Simulation summary

| Crystal | Space group | Functional | Electronic permittivity | Ionic permittivity | Refractive index | Birefringence | Reflectance below the gap | Electronic polarisability [Å³ per formula unit] |
|---|---|---|---|---|---|---|---|---|
| monoclinic Ca4O3F2 | C2/m | r²SCAN | 2.81 | 6.21 | 1.68 | 0.081 | 0.064 | 12.4 |